DFT results

When zincblende BeO with 8.33% Mg cation substitution (stress-free, Be44Mg4O48 SQS supercell, one configuration) is calculated with r²SCAN+rVV10, the mean q_B(Be) is 1.75 e, the mean q_B(Mg) is 1.72 e and the mean q_B(O) is -1.75 e.
We ran DFT (PBEsol) on Zn_5 on clean TaC(100) (lowest total energy among the structures sampled, no cluster-surface reaction) (remark: the same calculation in r2SCAN+rVV10 missed its lab check; a larger cell may hold a lower, longer shape) and found that its energy per atom to break the cluster up completely into isolated adatoms on the surface is 0.58 eV, its dissociation energy for loss of one atom as an isolated adatom is 0.66 eV, its energy per atom relative to the bulk metal is 0.35 eV, its per-atom atomization energy of the supported cluster, to free atoms and the bare surface is 1.23 eV and its ΔE of fission into supported clusters of size 3 and 2 is 0.89 eV.
When the reaction Ni(dmap)2* → Ni(CH3N(CH3)CH2C(CH3)O)(dmap)* + H* on Al/Ni-terminated NiAl(110) precovered with 2.4 CH3 per nm² (1.64 nm² cell, dmap: 1-dimethylamino-2-propoxide) is calculated with RPBE//rev-vdW-DF2 (remark: any barrier to entering the layer is left out), the E_TS relative to the gas-phase reactant is 1.80 eV.
When the band of the Si-O stretch of OH bonded to Si (3 modes per cell) at the reacting site before the step O-H* + O-Hf(OH)3* → (O)2Hf(OH)2* + H2O (earlier: HfCl4 binds at O-H and loses Cl as HCl, then H2O replaces the grafted group's Cl with OH, releasing HCl (three times)) on amorphous SiO2 with 4.1 OH per nm² (1.5 nm² cell) is calculated with r²SCAN+rVV10 (remark: such values missed their lab check in r2SCAN+rVV10; one small patch, and a learned potential made the glass), the harmonic vibrational frequency (intensity-weighted average) is 973 1/cm and the harmonic frequency with H replaced by D is 986 1/cm.
We ran r²SCAN ΔSCF on the O atom (of those within 4 Å) whose 1s level changes most at interstitial H (charge -1) in amorphous In-Ga-Zn oxide (In:Ga:Zn = 2:1:2) (remark: not checked against measurements; a learned potential made the glass; some sites aren't minima in HSE06; some sites include a lasting rearrangement of the glass; most sites probably have a lower form) and found that its 1σ width of the O 1s core-level shift (CLS) distribution for 28 sites is 0.41 eV.
We ran HSE06 on r²SCAN geometries on an O atom (bonded to 1 In and 3 Zn; 3.94 Å from the defect) at an O vacancy (charge +2; the missing O was bonded to 2 In and 2 Zn; nearest metals Zn at 2.3 Å, Zn at 2.4 Å, In at 2.4 Å, In at 2.7 Å and Zn at 2.9 Å) in amorphous In-Zn oxide (In:Zn = 1:5) (remark: such values missed their lab check; a learned potential made the glass) and found that its C_Q(¹⁷O) is -3.55 MHz.
When the aqueous oxidation of the Si-Si bond of SiF3-SiF3 (a cluster model of silicon) by peracetic acid (3 further explicit waters, etchant at 1 mol/L, multistep oxidation) is calculated with PBE0-D3(BJ)/SMD//B3LYP-D4 (remark: this method missed its lab check; the change with temperature is unreliable), the lg(k/s⁻¹) per bond from Eyring theory at 80 °C and c(etchant) = 1 mol/L is 9.2.
When Co_i in diamond cubic elemental silicon (Fd-3m) (charge 0, spin 1/2, about D3d symmetry, nucleus: Co with 6 Si at 2.33 Å, part of the defect and with the most spin) is calculated with r²SCAN on HSE06 geometries (remark: transition-metal guests' couplings missed their lab check; not HSE06's ground state; the orbital term is left out, and may be large; in a test radical the isotropic part was over 25% off the all-electron value), the ⁵⁹Co Fermi contact coupling constant is 206 MHz and the anisotropic ⁵⁹Co hyperfine parameter b (A∥ = a + 2b) is 124 MHz.
We ran HSE06 on r²SCAN+rVV10 geometries on wurtzite AlN with Y on 8.33% of the cation sites ((0001) film at +1% biaxial strain, one quasi-random Al44Y4N48 cell, uniform polarization reversal through the layered hexagonal structure) (remark: not checked against measurements) and found that its polarization switching barrier is 331.4 meV per formula unit.
When Vac_O–Ca_Al in alpha-aluminum(III) oxide (R-3c) (charge +1, atom: Al with 5 O at 1.74 to 1.96 Å, 2.1 Å from the defect) is calculated with PBEsol ΔSCF on r²SCAN geometries (remark: such values missed their lab check, which had only other elements), the ΔBE(Al 2p) vs. defect-free bulk is 0.76 eV.
We ran rev-vdW-DF2 on the reaction (CH3)2NNH2* → N(CH3)2* + NH2* on Ru(0001) precovered with 0.6 cymene per nm² (1.59 nm² cell, cymene: p-cymene) and found that its breaking N–N bond length in the transition state is 1.90 Å, its TS imaginary mode frequency with a frozen slab (absolute value) is 366 1/cm, its net atomic Bader charges summed over the adsorbate in the transition state is -0.12 e and its ZPVE correction to the forward barrier height is -0.10 eV.
When interstitial Sn in amorphous HfO2 (defect charge +2, E_F at mid-gap, mean over cells (lowest-energy site in each)) is calculated with r²SCAN+rVV10 on r²SCAN geometries (remark: not checked against measurements; a learned potential made the glass; the glass settled further in some cells), the insertion energy relative to bulk Sn is 0.36 eV and the incorporation energy relative to an isolated Sn atom is -3.03 eV.
We ran PBEsol on HSE06 geometries on F_i–Mg_Si in 4H-carborundum (4H polytype, charge +1, spin 1, on the quasi-cubic site of Si, about Cs symmetry, nucleus: C with 4 Si at 1.88 to 1.90 Å, 2.82 Å from the atom with the most spin, mean of 2 alike) and found that its A_iso(¹³C) is 4.77 MHz, its ¹³C anisotropic hyperfine parameter b (A∥ = a + 2b) is 3.51 MHz and its net spin within the atom's Voronoi cell is 0.064 electrons.
When F on O's site in amorphous In-Zn oxide (In:Zn = 2:1) (at an O site originally bonded to Zn at 1.89 Å, Zn at 1.98 Å, In at 2.15 Å, In at 2.18 Å) is calculated with HISS (remark: a learned potential made the glass; not checked against measurements; one site in one model; one of its charges may have a lower form; includes a lasting rearrangement of the glass), the transition level (1+/1-) below E_c is -1.11 eV.
We ran RPBE on r²SCAN geometries on amorphous Ru80P20 with one Ru atom replaced by K (arithmetic mean over sites) (remark: not checked against measurements; a learned potential made the glass) and found that its E_sub (vs. bulk K and bulk Ru) is 4.31 eV.
When platinum dialuminide (Fm-3m) (fluorite, sheared on the (111) plane in the [11-2] direction, all other stresses relaxed to zero) is calculated with RPBE (remark: the same calculation in r2SCAN missed its lab check; in r2SCAN an instability sets in before the peak), the τ_ideal (true shear stress, first peak) is 10.3 GPa.
When Si3H8* → SiH3SiH2SiH2* + H* on Ni-precovered, Si-terminated NiSi2(111) (15.6 Ni/nm²) (lateral cell area: 1.15 nm²) is calculated with r²SCAN+rVV10//rev-vdW-DF2 (remark: the same calculation in rev-vdW-DF2 missed its lab check on clean surfaces' barriers; an adsorbate has partly split; it may split as it lands), the reaction barrier measured from the adsorbed reactant is 0.27 eV.
When bismuth at the Σ9 (221)[1-10] symmetric tilt grain boundary in bcc molybdenum (one impurity atom per 0.89 nm²) is calculated with r2SCAN meta-GGA (remark: only its sign was checked against measurements), the Rice-Wang strengthening energy per solute atom (positive = strengthening, negative = embrittling), solute left at its as-cleaved site is -1.95 eV and the change in ideal work of separation per area, solute remaining where cleavage leaves it is -0.35 J m-2.
We ran collision-limit rate theory on PBE0-D3(BJ)//ωB97X-D3(BJ) on the gas-phase protolysis Cu(hfac)(vtms) + H2O2 → Cu(vtms)(OOH) + Hhfac (Hhfac: hexafluoroacetylacetone (enol), hfac: hexafluoroacetylacetonate, vtms: vinyltrimethylsilane, SiC5H12) (remark: the same calculation in ωB97M-V missed its lab check on rates; no saddle was found, and the real rate may be far lower) and found that its log10 of an upper bound on the high-pressure-limit rate coefficient in cm³ molecule⁻¹ s⁻¹ at 100 °C is -24.9, its log10 of an upper bound on the high-pressure-limit rate coefficient in cm³ molecule⁻¹ s⁻¹ at 200 °C is -21.2, its log10 of an upper bound on the high-pressure-limit rate coefficient in cm³ molecule⁻¹ s⁻¹ at 300 °C is -18.8 and its log10 of an upper bound on the high-pressure-limit rate coefficient in cm³ molecule⁻¹ s⁻¹ at 400 °C is -17.1.
We ran r2SCAN meta-GGA on an In atom (with a share of the trapped electrons; neighbours O at 2.12, 2.13, 2.24 and 2.57 Å; nearest metal In at 2.86 Å; 1.87 Å from the defect) at an O vacancy (charge 0; the missing O was bonded to 4 In; nearest metals In at 1.9 Å, In at 2.1 Å, In at 2.3 Å, In at 2.8 Å and In at 3.9 Å) in amorphous In2O3 (remark: such values missed their lab check, which had only other elements; a learned potential made the glass; the structure isn't a minimum in HSE06; it may ionize in a larger cell) and found that its ¹¹⁵In NQCC (C_Q) is -264 MHz and its asymmetry η_Q of the quadrupole coupling tensor is 0.26.
When SiH2I2 adsorbed on Ru/Si-terminated CsCl-type RuSi(110) precovered with 5.1 I per nm² (0.97 nm² cell) is calculated with rev-vdW-DF2, the q_Bader(ads) is 0.12 e, the Δφ on adsorption is -0.14 eV and the largest harmonic frequency of the adsorbed species is 2189 1/cm.
We ran B3LYP-D4/C-PCM on the first transition state for Sn-O bond cleavage by HF with H3O⁺ in the SnO2 cluster model Sn(OH)3-OSn(OH)3 in water (3 further explicit waters, etchant at 1 mol/L, its parts already together, a path on which the metal first binds the new group; at this point: Sn-F forms and 2 H transfers) and found that its internuclear distance of the scissile Sn–O bond to the leaving group is 2.159 Å, its unsigned wavenumber of the imaginary mode is 52 1/cm, its tin–fluorine separation along the forming bond is 3.171 Å and its angle between the forming bond and the leaving-group bond is 90 °.
When Zn on Al's site next to Zn on Al's site in wurtzite AlN (P63mc) (charge -1, spin 1/2, about Cs symmetry, nucleus: Al with 4 N at 1.87 to 1.91 Å, 4.36 Å from the atom with the most spin, mean of 2 alike) is calculated with r²SCAN on HSE06 geometries, the ²⁷Al quadrupolar coupling constant is 3.15 MHz and the net spin within the atom's Voronoi cell is 0.001 electrons.
When InP (F-43m) with Zr on 3.12% of the In sites (6.1×10²⁰ cm⁻³) (periodic array of neutral dopants, at the undoped r2SCAN+rVV10 lattice, site symmetry -42m, no spin-orbit coupling) is calculated with LAK on r²SCAN geometries (remark: not checked against measurements; another form is close in energy, and other methods may prefer it), the dopant-induced VB edge shift (host-core reference) is -0.087 eV, the VBM spectral weight is 94 %, the Zr-projected weight of the valence-band edge is 1.7 %, the exchange splitting of the valence band maximum (minority minus majority spin) is 0.006 eV, the conduction-band shift ΔE_c relative to the undoped crystal, aligned at the host cores is 0.052 eV and the CBM spectral weight is 96 %.